When MgHgSi2P4 in I-4 is calculated with r2SCAN+rVV10, the incompressibility is 84 GPa.
We ran r2SCAN on Mg3In5 in Cmmm and found that its incompressibility is 46 GPa.
We ran r2SCAN on GdCo2B2C in I4/mmm and found that its incompressibility is 185 GPa.
We ran r2SCAN+rVV10 on BaK4I6 in #167 and found that its incompressibility is 12 GPa.
We ran r2SCAN on CaNiSiN in P4/nmm and found that its incompressibility is 127 GPa.
When Al3Mo in #71 is calculated with r2SCAN, the incompressibility is 148 GPa.
When Au3Ni in #123 is calculated with r2SCAN, the incompressibility is 162 GPa.
When CoFe2 in #139 is calculated with r2SCAN, the incompressibility is 196 GPa.
When Zr2Sb2H in C2/m is calculated with r2SCAN+rVV10, the incompressibility is 103 GPa.
When Sc6FeSb2 in P-62m is calculated with r2SCAN, the incompressibility is 75 GPa.
When MgTe2O5 in #60 is calculated with r2SCAN+rVV10, the incompressibility is 69 GPa.
We ran r2SCAN+rVV10 on AlSr3Sb3 in #64 and found that its incompressibility is 39 GPa. In experiments on it, the bulk modulus is 34.2 GPa (speed of sound).
When Bi2InTe in #123 is calculated with r2SCAN+rVV10, the incompressibility is 50 GPa.
When CoZr3Si3 in #12 is calculated with r2SCAN, the incompressibility is 156 GPa.
We ran r2SCAN on Mn2Pd4AlSn in R-3m and found that its incompressibility is 145 GPa.
When UCaSr2O6 in #14 is calculated with r2SCAN, the incompressibility is 109 GPa.
We ran r2SCAN+rVV10 on InTl3S2 in #12 and found that its incompressibility is 21 GPa.
When alpha-europium molybdate is calculated with r2SCAN, the incompressibility is 65 GPa.
When Au15Ag40Li in #1 is calculated with r2SCAN, the incompressibility is 112 GPa.
We ran r2SCAN on SnTiS2 in #166 and found that its incompressibility is 64 GPa.
We ran r2SCAN on NaHgGe in P21/c and found that its incompressibility is 33 GPa.
We ran r2SCAN on antiperovskite AlCe3N and found that its incompressibility is 62 GPa.
When Cu2HfP2 in #164 is calculated with r2SCAN, the incompressibility is 140 GPa.
We ran r2SCAN on Ag3Au7 in C2/m and found that its incompressibility is 138 GPa.
When Ag2SiS3 in #14 is calculated with r2SCAN+D4, the incompressibility is 46 GPa.
We ran r2SCAN on Zn2MoHf3 in #65 and found that its incompressibility is 130 GPa.
When β-silicon nitride is calculated with r2SCAN, the incompressibility is 255 GPa. Experimentally, it has a bulk modulus of 220 GPa (β, ceramic, isotropic polycrystal).
When Be2Mn in #194 is calculated with r2SCAN, the incompressibility is 104 GPa.
When Sc5AsS4 in #71 is calculated with r2SCAN, the incompressibility is 102 GPa.
When Co3ThSi2 in #191 is calculated with r2SCAN, the incompressibility is 169 GPa.
When Sc2Zr3C4 in C2/m is calculated with r2SCAN, the incompressibility is 157 GPa.
When mullite-type Mn2YO5 is calculated with r2SCAN+U, the incompressibility is 175 GPa.